Simulation summary

Mg6Zn6In (Immm)
functional: r²SCAN
permittivity at 633 nm (ε1): -34
permittivity at 633 nm (ε2): 16

Sc₂IrGe (P2₁/m)
functional: r²SCAN
elastic constant (C46): 0.1 GPa

RuAgSn₄ (I4/mcm)
functional: r²SCAN
calculated band gap: 0.00 eV

Ti₃MoAu (Cmcm)
functional: r²SCAN
states at the Fermi level per eV per atom of its element (Ti 3d): 0.70
states at the Fermi level per eV per atom of its element (Mo 4d): 0.40
states at the Fermi level per eV per atom of its element (Au 5d): 0.21

Ca₃Cu₂Zn₄ (C2/m)
functional: r²SCAN
plasma frequency: 4.71 eV
rms Fermi velocity: 5.69 ×10⁵ m/s
resistivity times mean free path: 13.9 ×10⁻¹⁶ Ω m²
lowest plasma frequency: 4.37 eV
highest plasma frequency: 4.99 eV
resistivity times mean free path along best axis: 12.4 ×10⁻¹⁶ Ω m²

RbTl₂IrBr₆ (Pmmn), 193Ir Mössbauer spectroscopy
functional: r²SCAN+rVV10
isomer shift against Ir metal (Ir): -1.96 mm/s

ordered Mg₀.₅Hg₀.₅Te (P3m1)
functional: HSE06
calculated least direct gap: 1.03 eV
calculated band gap with spin-orbit coupling: 0.74 eV
calculated least direct gap with spin-orbit coupling: 0.74 eV

InB₅O₈(OH)₂ (C2)
functional: r²SCAN
field gradient Vzz (In): -7.18 ×10²¹ V/m²
field gradient's asymmetry (In): 0.18
quadrupole coupling size (In): 134 MHz
highest NQR line (In): 22.3 MHz
field gradient Vzz (H): 1.23 ×10²¹ V/m²
field gradient's asymmetry (H): 0.39

Sr₂IrSi (Amm2), 193Ir Mössbauer spectroscopy
functional: r²SCAN
isomer shift against Ir metal (Ir): 1.41 mm/s

NbRuPd (Cmcm), 99Ru Mössbauer spectroscopy
functional: r²SCAN
isomer shift against Ru metal (Ru): -0.04 mm/s
quadrupole coupling (Ru): -0.43 mm/s
field gradient Vzz (Ru): -5.55 ×10²¹ V/m²
field gradient's asymmetry (Ru): 0.53

Ta₄CoZn (P4/mcc)
functional: r²SCAN
states at Fermi level with spin-orbit coupling: 0.83 per eV per atom
cohesive energy with spin-orbit coupling: 6.14 eV/atom

C₂₆H₄₀O₂ (P1̄)
functional: r²SCAN+rVV10 shifted to the HSE06 gap
refractive index at long wavelengths: 1.71
electronic permittivity: 2.93
refractive index at 589 nm: 1.76
birefringence at long wavelengths: 0.223
birefringence at 589 nm: 0.269
Abbe number: 20

Ra₂OsO₆ (Fm3̄m)
functional: r²SCAN
electrons per atom (filled shells, Os 5d): 4.6
band centre from the valence band top (filled shells, Os 5d): -5.17 eV
electrons per atom (filled shells, O 2p): 4.9
band centre from the valence band top (filled shells, O 2p): -1.74 eV

Na6SrI8 (Fm-3m)
functional: r²SCAN shifted to the HSE06 gap with spin–orbit coupling
onset of direct absorption at 10 per μm: 5.38 eV
direct absorption at 589 nm: 0.00 per μm
efficiency of an ideal solar cell 0.5 μm thick by direct absorption: 0.0 %

Cs3Bi2Br9 (P-3m1)
functional: r²SCAN shifted to the HSE06 gap with spin–orbit coupling
calculated onset above band gap: 0.16 eV
onset of direct absorption at 10 per μm: 2.62 eV
direct absorption at 589 nm: 0.00 per μm
efficiency of an ideal solar cell 0.5 μm thick by direct absorption: 12.9 %

Zr3Fe3CuGe2 (P-62m)
functional: r²SCAN
electrons per atom (filled shells, Zr 4d): 3.2
band centre from the Fermi level (filled shells, Zr 4d): -2.24 eV
electrons per atom (filled shells, Fe 3d): 6.6
band centre from the Fermi level (filled shells, Fe 3d): -2.86 eV
electrons per atom (filled shells, Cu 3d): 9.6
band centre from the Fermi level (filled shells, Cu 3d): -3.62 eV